| compound | space group | case | functional | remark | result |
|---|---|---|---|---|---|
| Ni3Ca2Ge2 | Pmma, No. 51 | r²SCAN geometry, b < c < a setting | HSE06 + Boltzmann transport with a constant mean free path | the same calculation in r2SCAN missed its lab check; so anisotropic that a polycrystal's value can lie far from the mean | ordinary Hall effect (OHE) coefficient in a weak a-axis magnetic field at 295 K (negative for electrons) -6.08 ×10⁻¹⁰ m³/C; ordinary low-field Hall coefficient RH for B ∥ b at 295 K (negative for electrons) 4.99 ×10⁻¹⁰ m³/C; normal Hall coefficient at 295 K in a weak magnetic field parallel to c (negative for n-type conduction) 2.87 ×10⁻¹⁰ m³/C; directionally averaged low-field Hall coefficient R0 at T = 295 K 0.591 ×10⁻¹⁰ m³/C |
| Sc4Ru7Ge6 | Im-3m | r2SCAN structure | LAK + Boltzmann transport with a constant mean free path | the same calculation in r2SCAN missed its lab check; the mean Hall coefficient's sign depends on the scattering that is assumed | ordinary RH at 295 K (low-field limit, negative if electron-like) 1.29 ×10⁻¹⁰ m³/C |
| BiAgCa | P6_3/mmc, No. 194 | r2SCAN-relaxed structure | LAK + Boltzmann transport with a constant relaxation time | the same calculation in r2SCAN missed its lab check on Hall coefficients for a constant mean free path; without dispersion, so weakly bound layers or chains may lie too far apart; its Fermi surface is small, so slight doping could change this greatly; the mean Hall coefficient's sign depends on the scattering that is assumed; so anisotropic that a polycrystal's value can lie far from the mean | ordinary Hall effect (OHE) coefficient in a weak a-axis magnetic field at 295 K (negative for electrons) 670 ×10⁻¹⁰ m³/C; normal Hall coefficient at 295 K in a weak magnetic field parallel to c (negative for n-type conduction) 876 ×10⁻¹⁰ m³/C; directionally averaged low-field Hall coefficient R0 at T = 295 K 738 ×10⁻¹⁰ m³/C |
| orthorhombic cobalt diantimonide | - | at the r2SCAN equilibrium geometry, lattice constants ordered c < a < b | LAK + Boltzmann transport with a constant mean free path | the same calculation in r2SCAN missed its lab check; a component's sign depends on the scattering that is assumed; so anisotropic that a polycrystal's value can lie far from the mean | ordinary Hall effect (OHE) coefficient in a weak a-axis magnetic field at 295 K (negative for electrons) 1.08 ×10⁻¹⁰ m³/C; ordinary low-field Hall coefficient RH for B ∥ b at 295 K (negative for electrons) 1.22 ×10⁻¹⁰ m³/C; normal Hall coefficient at 295 K in a weak magnetic field parallel to c (negative for n-type conduction) 22.6 ×10⁻¹⁰ m³/C; directionally averaged low-field Hall coefficient R0 at T = 295 K 8.30 ×10⁻¹⁰ m³/C |
| half-Heusler SnCuMg | - | - | RPBE + Boltzmann transport with electron-phonon scattering | the same calculation in r2SCAN missed its lab check on Hall coefficients for a constant mean free path | ordinary RH at 295 K (low-field limit, negative if electron-like) 2.49 ×10⁻¹⁰ m³/C; 295 K carrier Hall mobility (phonon scattering only) 37 cm2/V·s |
| Mg2BaSi2 | I4/mmm, No. 139 | r2SCAN-relaxed structure | r2SCAN + Boltzmann transport with a constant mean free path | this method missed its lab check; the bands' parts of the mean Hall coefficient nearly cancel, so unequal scattering could change even its sign | ordinary Hall effect (OHE) coefficient in a weak a-axis magnetic field at 295 K (negative for electrons) 21.9 ×10⁻¹⁰ m³/C; normal Hall coefficient at 295 K in a weak magnetic field parallel to c (negative for n-type conduction) -17.4 ×10⁻¹⁰ m³/C; directionally averaged low-field Hall coefficient R0 at T = 295 K 8.79 ×10⁻¹⁰ m³/C |
| Hf2Co | Fd-3m | r2SCAN structure | r2SCAN+SOC + Boltzmann transport with a constant mean free path | the same calculation in r2SCAN missed its lab check | ordinary RH at 295 K (low-field limit, negative if electron-like) 0.866 ×10⁻¹⁰ m³/C |
| HfCu2P2 | P-3m1 | r2SCAN structure | r2SCAN + Boltzmann transport with a constant relaxation time | this method missed its lab check on Hall coefficients for a constant mean free path; the mean Hall coefficient's sign depends on the scattering that is assumed | ordinary Hall effect (OHE) coefficient in a weak a-axis magnetic field at 295 K (negative for electrons) -3.91 ×10⁻¹⁰ m³/C; normal Hall coefficient at 295 K in a weak magnetic field parallel to c (negative for n-type conduction) 25.2 ×10⁻¹⁰ m³/C; directionally averaged low-field Hall coefficient R0 at T = 295 K 5.80 ×10⁻¹⁰ m³/C |
| Rh3La2Si5 | Ibam, No. 72 | at the r2SCAN equilibrium geometry, lattice constants ordered c < a < b | PBEsol + Boltzmann transport with a constant mean free path | the same calculation in r2SCAN missed its lab check | ordinary Hall effect (OHE) coefficient in a weak a-axis magnetic field at 295 K (negative for electrons) -5.05 ×10⁻¹⁰ m³/C; ordinary low-field Hall coefficient RH for B ∥ b at 295 K (negative for electrons) -2.13 ×10⁻¹⁰ m³/C; normal Hall coefficient at 295 K in a weak magnetic field parallel to c (negative for n-type conduction) -4.02 ×10⁻¹⁰ m³/C; directionally averaged low-field Hall coefficient R0 at T = 295 K -3.73 ×10⁻¹⁰ m³/C |
| SnIrHf | P-62m, No. 189 | r2SCAN-relaxed structure | LAK + Boltzmann transport with a constant relaxation time | the same calculation in r2SCAN missed its lab check on Hall coefficients for a constant mean free path; so anisotropic that a polycrystal's value can lie far from the mean; numerically unsure, as it hardly conducts in one direction | ordinary Hall effect (OHE) coefficient in a weak a-axis magnetic field at 295 K (negative for electrons) 9.99 ×10⁻¹⁰ m³/C; normal Hall coefficient at 295 K in a weak magnetic field parallel to c (negative for n-type conduction) -2.92 ×10⁻¹⁰ m³/C; directionally averaged low-field Hall coefficient R0 at T = 295 K 5.69 ×10⁻¹⁰ m³/C |
| Au2Sr | Imma, No. 74 | relaxed using the r2SCAN functional, a the shortest axis and c the longest | r2SCAN + Boltzmann transport with a constant relaxation time | this method missed its lab check on Hall coefficients for a constant mean free path | ordinary Hall effect (OHE) coefficient in a weak a-axis magnetic field at 295 K (negative for electrons) -3.45 ×10⁻¹⁰ m³/C; ordinary low-field Hall coefficient RH for B ∥ b at 295 K (negative for electrons) -0.326 ×10⁻¹⁰ m³/C; normal Hall coefficient at 295 K in a weak magnetic field parallel to c (negative for n-type conduction) -2.67 ×10⁻¹⁰ m³/C; directionally averaged low-field Hall coefficient R0 at T = 295 K -2.15 ×10⁻¹⁰ m³/C |
| K3Au5Pb | Imma | r2SCAN structure, axes a < c < b | r2SCAN+SOC + Boltzmann transport with a constant relaxation time | the same calculation in r2SCAN missed its lab check on Hall coefficients for a constant mean free path; a component's sign depends on the scattering that is assumed; so anisotropic that a polycrystal's value can lie far from the mean | ordinary Hall effect (OHE) coefficient in a weak a-axis magnetic field at 295 K (negative for electrons) -31.2 ×10⁻¹⁰ m³/C; ordinary low-field Hall coefficient RH for B ∥ b at 295 K (negative for electrons) 16.2 ×10⁻¹⁰ m³/C; normal Hall coefficient at 295 K in a weak magnetic field parallel to c (negative for n-type conduction) -8.99 ×10⁻¹⁰ m³/C; directionally averaged low-field Hall coefficient R0 at T = 295 K -8.01 ×10⁻¹⁰ m³/C |
| delta′-Al3Li | Pm-3m | r2SCAN structure | HSE06 + Boltzmann transport with a constant mean free path | the same calculation in r2SCAN missed its lab check; the mean Hall coefficient's sign depends on the scattering that is assumed | ordinary RH at 295 K (low-field limit, negative if electron-like) -0.134 ×10⁻¹⁰ m³/C |
| Zr2TlC | P63/mmc | r2SCAN structure | r2SCAN + Boltzmann transport with a constant mean free path | this method missed its lab check; so anisotropic that a polycrystal's value can lie far from the mean | ordinary Hall effect (OHE) coefficient in a weak a-axis magnetic field at 295 K (negative for electrons) 15.3 ×10⁻¹⁰ m³/C; normal Hall coefficient at 295 K in a weak magnetic field parallel to c (negative for n-type conduction) 5.02 ×10⁻¹⁰ m³/C; directionally averaged low-field Hall coefficient R0 at T = 295 K 11.9 ×10⁻¹⁰ m³/C |
| WYC2 | Pnma, No. 62 | after r2SCAN structural relaxation, unit cell with b < a < c | LAK + Boltzmann transport with a constant mean free path | the same calculation in r2SCAN missed its lab check; the mean Hall coefficient's sign depends on the scattering that is assumed; so anisotropic that a polycrystal's value can lie far from the mean | ordinary Hall effect (OHE) coefficient in a weak a-axis magnetic field at 295 K (negative for electrons) -0.350 ×10⁻¹⁰ m³/C; ordinary low-field Hall coefficient RH for B ∥ b at 295 K (negative for electrons) -13.0 ×10⁻¹⁰ m³/C; normal Hall coefficient at 295 K in a weak magnetic field parallel to c (negative for n-type conduction) 6.28 ×10⁻¹⁰ m³/C; directionally averaged low-field Hall coefficient R0 at T = 295 K -2.37 ×10⁻¹⁰ m³/C |
| Y3InC | Pm-3m | r2SCAN structure | r2SCAN + Boltzmann transport with a constant relaxation time | this method missed its lab check on Hall coefficients for a constant mean free path; its Fermi surface is small, so slight doping could change this greatly | ordinary RH at 295 K (low-field limit, negative if electron-like) -271 ×10⁻¹⁰ m³/C |
| L12 In3Sc | - | r2SCAN-relaxed structure | r2SCAN+SOC + Boltzmann transport with a constant relaxation time | the same calculation in r2SCAN missed its lab check on Hall coefficients for a constant mean free path | ordinary RH at 295 K (low-field limit, negative if electron-like) -4.08 ×10⁻¹⁰ m³/C |
| Al4Zr2C5 | R-3m, No. 166 | r2SCAN-relaxed structure | PBEsol + Boltzmann transport with a constant relaxation time | the same calculation in r2SCAN missed its lab check on Hall coefficients for a constant mean free path; so anisotropic that a polycrystal's value can lie far from the mean | ordinary Hall effect (OHE) coefficient in a weak a-axis magnetic field at 295 K (negative for electrons) 7.34 ×10⁻¹⁰ m³/C; normal Hall coefficient at 295 K in a weak magnetic field parallel to c (negative for n-type conduction) -5.35 ×10⁻¹⁰ m³/C; directionally averaged low-field Hall coefficient R0 at T = 295 K 3.11 ×10⁻¹⁰ m³/C |
| Al3Ru2 | I4/mmm, No. 139 | r2SCAN-relaxed structure | PBEsol + Boltzmann transport with a constant mean free path | the same calculation in r2SCAN missed its lab check; so anisotropic that a polycrystal's value can lie far from the mean | ordinary Hall effect (OHE) coefficient in a weak a-axis magnetic field at 295 K (negative for electrons) 2.99 ×10⁻¹⁰ m³/C; normal Hall coefficient at 295 K in a weak magnetic field parallel to c (negative for n-type conduction) 3.72 ×10⁻¹⁰ m³/C; directionally averaged low-field Hall coefficient R0 at T = 295 K 3.24 ×10⁻¹⁰ m³/C |
| B20 rhodium silicide | - | r2SCAN-relaxed structure | r2SCAN + Boltzmann transport with a constant mean free path | this method missed its lab check; the mean Hall coefficient's sign depends on the scattering that is assumed; the bands' parts of the mean Hall coefficient nearly cancel, so unequal scattering could change even its sign | ordinary RH at 295 K (low-field limit, negative if electron-like) 1.62 ×10⁻¹⁰ m³/C |
| Au3Ca5 | I4/mcm, No. 140 | r2SCAN-relaxed structure | r2SCAN + Boltzmann transport with a constant relaxation time | this method missed its lab check on Hall coefficients for a constant mean free path; a component's sign depends on the scattering that is assumed | ordinary Hall effect (OHE) coefficient in a weak a-axis magnetic field at 295 K (negative for electrons) -11.6 ×10⁻¹⁰ m³/C; normal Hall coefficient at 295 K in a weak magnetic field parallel to c (negative for n-type conduction) -1.51 ×10⁻¹⁰ m³/C; directionally averaged low-field Hall coefficient R0 at T = 295 K -8.26 ×10⁻¹⁰ m³/C |
| anti-Th3P4-type La4Sb3 | - | r2SCAN-relaxed structure | HSE06 + Boltzmann transport with a constant relaxation time | the same calculation in r2SCAN missed its lab check on Hall coefficients for a constant mean free path; without dispersion, so weakly bound layers or chains may lie too far apart; the mean Hall coefficient's sign depends on the scattering that is assumed | ordinary RH at 295 K (low-field limit, negative if electron-like) -0.797 ×10⁻¹⁰ m³/C |
| Co6LiGe6 | P6/mmm, No. 191 | r2SCAN-relaxed structure | LAK + Boltzmann transport with a constant relaxation time | the same calculation in r2SCAN missed its lab check on Hall coefficients for a constant mean free path; the mean Hall coefficient's sign depends on the scattering that is assumed; so anisotropic that a polycrystal's value can lie far from the mean | ordinary Hall effect (OHE) coefficient in a weak a-axis magnetic field at 295 K (negative for electrons) -1.04 ×10⁻¹⁰ m³/C; normal Hall coefficient at 295 K in a weak magnetic field parallel to c (negative for n-type conduction) -10.5 ×10⁻¹⁰ m³/C; directionally averaged low-field Hall coefficient R0 at T = 295 K -4.20 ×10⁻¹⁰ m³/C |
| Au2Nb | P6/mmm, No. 191 | r2SCAN-relaxed structure | PBEsol + Boltzmann transport with a constant relaxation time | the same calculation in r2SCAN missed its lab check on Hall coefficients for a constant mean free path; the lattice has imaginary phonons at 295 K in one or more functionals; a component's sign depends on the scattering that is assumed; so anisotropic that a polycrystal's value can lie far from the mean | ordinary Hall effect (OHE) coefficient in a weak a-axis magnetic field at 295 K (negative for electrons) 0.374 ×10⁻¹⁰ m³/C; normal Hall coefficient at 295 K in a weak magnetic field parallel to c (negative for n-type conduction) 16.3 ×10⁻¹⁰ m³/C; directionally averaged low-field Hall coefficient R0 at T = 295 K 5.69 ×10⁻¹⁰ m³/C |